{"compound": "W5Mo", "space_group": "P-3m1", "system": "on the lattice of Ta5Mo", "method": "r2SCAN meta-GGA", "electron-phonon resistivity at 300 K [uOhm cm]": 8.7}
{"compound": "titanium hafnium silicide (TiHfSi2)", "space_group": "No. 26", "system": "on the lattice of TiNbSi2", "method": "r2SCAN meta-GGA", "density of states within about 0.2 eV of the Fermi energy [states/eV per atom]": 0.224}
{"compound": "Mg2Zn2STe3", "space_group": "No. 6", "method": "HSE06 hybrid DFT", "calculated minimum direct energy gap [eV]": 1.561}
{"compound": "Si3Te4", "space_group": "No. 166", "method": "optB86b-vdW", "remark": "doubtful: it includes the strain energy of another functional's geometry", "enthalpy of formation [eV per atom]": 0.09}
{"compound": "intermetallic Ca8Cd3Ag", "space_group": "No. 89", "method": "PET-MAD-S 1.6 (machine-learned potential)", "enthalpy of formation [eV per atom]": -0.23}
{"compound": "strontium magnesium mercury nitride (SrMgHgN2)", "space_group": "No. 107", "method": "HSE06 hybrid DFT", "average volume per atom [A^3/atom]": 17.3}
{"compound": "tantalum gallium carbide (Ta2GaC)", "space_group": "No. 160", "method": "r2SCAN meta-GGA", "enthalpy of formation [eV per atom]": -0.60}
{"compound": "lutetium indium tungsten oxide (Lu5InWO12)", "space_group": "No. 1", "method": "r2SCAN meta-GGA", "lowest optical phonon frequency at Γ (imaginary shown as negative) [1/cm]": 75.13, "orientationally averaged electronic relative permittivity εr,∞": 4.423, "zero-frequency electronic refractive index (directional average)": 2.103}
{"compound": "intermetallic NbMo2", "space_group": "No. 227", "method": "DFT (PBEsol)", "calculated band-gap energy [eV]": 0.00}
{"compound": "intermetallic TiV2Ga3", "space_group": "No. 65", "system": "-2.4% uniaxial strain along [010]", "method": "HSE06 hybrid DFT", "average volume per atom [A^3/atom]": 14.2}
{"compound": "barium calcium nickel silicide (BaCaNi2Si2)", "space_group": "No. 99", "method": "OFR2", "average volume per atom [A^3/atom]": 22.5}
{"compound": "BeCd3S2Se2", "space_group": "R3m", "system": "+1% biaxial strain in the (10-10) plane", "method": "r2SCAN meta-GGA", "c lattice constant [angstrom]": 40.90, "mass density [g cm⁻³]": 4.848, "average nearest-neighbour interatomic distance [angstrom]": 2.421, "shortest bond length from Cd to its first coordination sphere [angstrom]": 2.527, "first-shell Cd bond distance (max.) [angstrom]": 2.641, "strain component in the direction normal to (10-10) [%]": -1.103}